{"formula": "pristine monoclinic HfO2(001)", "case": "C atom (bonded to H, O and 2 C) of intact adsorbed iPrOH, coverage 0.95 per nm²", "xc": "r²SCAN on r²SCAN+rVV10 geometries", "remark": "the surface is metastable, as it has a lower form; at best metastable, as a reacted form is lower; a bond of the surface opens", "Bader charge of C (ground state) [e]": 0.39, "Bader charge of C (with the core hole, counting its charge) [e]": -0.60, "adsorbate's gain of Bader electrons with the core hole (which overstates the charge transfer)": 0.15}
{"formula": "the reaction SiH2Br2* → SiH2Br* + Br* on Si-terminated Mo5Si3(110)", "xc": "RPBE//rev-vdW-DF2", "remark": "it probably has a faster way to split", "activation barrier from the adsorbed reactant [eV]": 0.70, "energy of the transition state relative to the gas-phase reactant [eV]": 0.22}
{"formula": "amorphous In-Ga-Zn oxide (In:Ga:Zn = 2:1:2)", "case": "In atom (bonded to 5 O; to 4 O without the defect; 3.53 Å from the defect) at an O vacancy holding one H (charge +1; as H on metal; the missing O was bonded to 2 In and 1 Zn; nearest metals In at 2.0 Å, Zn at 2.1 Å, In at 2.1 Å, Zn at 2.9 Å and Ga at 3.6 Å)", "xc": "DFT (r2SCAN)", "remark": "such values missed their lab check, which had only other elements; a learned potential made the glass", "quadrupole coupling C_Q of ¹¹⁵In [MHz]": 227, "field-gradient asymmetry η": 0.70}
{"formula": "(110) face of bare copper", "case": "ordered monolayer of the amine C4H11N (R-NH2 → RNH2*, R = butyl)", "xc": "optB88-vdW on rev-vdW-DF2 geometries", "remark": "this kind of calculation missed its lab check", "packing density with the lowest energy per molecule (out of 3.72, 4.46 and 5.58) [molecules/nm²]": 3.72}
{"formula": "alpha-quartz silica", "case": "Pb(Si) center, charge -1, spin 1/2, about C1 symmetry, nucleus: O with 1 Si at 1.58 Å and 1 Pb at 2.13 Å, 2.13 Å from the atom with the most spin", "xc": "PBEsol on HSE06 geometries", "isotropic ¹⁷O hyperfine coupling a [MHz]": -101, "axial ¹⁷O hyperfine coupling b (A∥ = a + 2b) [MHz]": -29.0, "net spin on the atom (in its Voronoi cell) [electrons]": 0.186}
{"formula": "SiH3N(CH3)2* dissociation into SiH2N(CH3)2* and H* on the Si-terminated (112) surface of tetragonal MoSi2 with 6.5 preadsorbed Br atoms per nm²", "case": "1.24 nm² cell", "xc": "optB88-vdW//rev-vdW-DF2", "remark": "the same calculation in rev-vdW-DF2 missed its lab check on clean surfaces' barriers; the layer has a lower arrangement that the search missed; the surface itself rearranges", "energy of the transition state relative to the gas-phase reactant [eV]": 0.50, "energy of the transition state less that on the clean surface, both relative to the gas [eV]": 1.33}
{"formula": "Ga_As substitutional defect near the Al2O3/In0.5Ga0.5As(110) interface", "case": "3.1 Å into the In0.5Ga0.5As from interface 1, the upper (110) face of In0.5Ga0.5As against Al2O3, at a site bonded to 2 Ga + 2 In", "xc": "hybrid DFT (HSE06)", "remark": "one site in one model", "net spin moment (charge state +2) [μB]": 0.00, "length of the Ga atom's shortest bond, to Ga (charge state +2) [Å]": 2.443, "intrinsic atomic orbital (IAO) charge of the Ga atom (charge state +2) [e]": -0.05}
{"formula": "GeH2(SiH3)-SiH3 cluster (model of SiGe) at the intermediate of its aqueous Ge-Si bond cleavage by water", "case": "4 further explicit waters, in pure water, direct path with no adduct; at this point: with the bond broken and a new group on the center", "xc": "ωB97M-V/SMD//B3LYP-D4", "intrinsic atomic orbital charge on the central Ge [e]": 0.61, "intrinsic atomic orbital charge on the leaving Si [e]": -0.27}
{"formula": "c-boron nitride", "case": "Mg(B) center, net spin 1 μB at charge 0 and 0 μB at charge -1", "xc": "DD-r²SCAN", "mass-weighted displacement ΔQ between the charge states (0/-1) [amu^½ Å]": 0.52, "largest displacement of an atom between the charge states (0/-1) [Å]": 0.08}
{"formula": "β-Si3N4(10-10) (NH2: 4.5 nm⁻², NH: 4.5 nm⁻²)", "case": "etch step (*N)3SiF + HF(g) + NH3(g) → (*N)2SiF2 + *NH + NH3(g) (HF breaking the Si-N back bond, with NH3 as the proton's relay), 1.32 nm² cell", "xc": "transition-state theory on HSE06-D3(BJ)//r²SCAN+rVV10 with a CCSD(T) cluster correction", "remark": "r2SCAN+rVV10 missed its lab check on barriers", "log10 of the rate constant of crossing the barrier in s⁻¹ (from the adsorbed state, 25 °C)": -10.3, "log10 of the rate constant of crossing the barrier in s⁻¹ (from the adsorbed state, 250 °C)": -0.8, "log10 of the rate constant of crossing the barrier in s⁻¹ (from the adsorbed state, 600 °C)": 4.3}
{"formula": "hydroxylated monoclinic ZrO2(-111), with 4.5 bridging OH per nm²", "case": "C atom (bonded to 3 H and O; one of 4 alike) of intact adsorbed Hf(OMe)4, coverage 0.75 per nm²", "xc": "PBEsol ΔSCF on r²SCAN+rVV10 geometries", "remark": "not checked against measurements; a bond of the surface opens", "core-level C 1s binding-energy shift (relative to C bonded to 3 H and O in gaseous Hf(OMe)4) [eV]": -0.70}
{"formula": "vanadium nitride (VN)", "sg": "P-6m2", "case": "bound F–vacancy pair, with the vacancy on the N site,", "xc": "r²SCAN+rVV10 on rescaled r²SCAN geometries", "remark": "not checked against measurements", "log10 of the vacancies per host atom needed to trap half of the F (100 °C)": -78.2, "log10 of the vacancies per host atom needed to trap half of the F (400 °C)": -43.7, "log10 of the vacancies per host atom needed to trap half of the F (800 °C)": -27.8}
{"formula": "gaseous LaPhCl2⁺", "case": "doublet, rearranged, cation of: dichloro(phenyl)lanthanum", "xc": "ωB97X-D3(BJ)", "zero-point energy [eV]": 2.510}
{"formula": "amorphous In-Zn-O with In:Zn = 1:5", "case": "Zn atom (bonded to 4 O; 3.97 Å from the defect) at an O vacancy holding two H (charge 0; as two H on metals; the missing O was bonded to 4 Zn; nearest metals Zn at 1.9 Å, Zn at 1.9 Å, Zn at 2.3 Å, Zn at 2.4 Å and Zn at 3.1 Å)", "xc": "HSE06 on r²SCAN geometries", "remark": "such values missed their lab check; a learned potential made the glass", "quadrupole coupling C_Q of ⁶⁷Zn [MHz]": -14.4}
{"formula": "RuO4 on Si(110) terminated by one H atom per surface Si atom", "case": "coverage 0.80 per nm², intact", "xc": "RPBE-D3//r²SCAN+rVV10", "remark": "not checked against measurements; at best metastable, as a reacted form is lower in r2SCAN+rVV10; a bond of the surface opens", "adsorption energy (negative if bound) [eV]": -2.20}
{"formula": "bare In0.5Ga0.5As(110)", "case": "O atom (in OH; bonded to H, and to As of the surface; donating an H bond to O) of reacted H2O2 (split into OH (on As) and OH (on Ga)), coverage 0.69 per nm²", "xc": "r²SCAN on r²SCAN+rVV10 geometries", "remark": "the alloy is an ordered stand-in; other products may be lower", "Bader charge of O (ground state) [e]": -1.21, "Bader charge of O (with the core hole, counting its charge) [e]": -0.76, "adsorbate's gain of Bader electrons with the core hole (which overstates the charge transfer)": 0.45}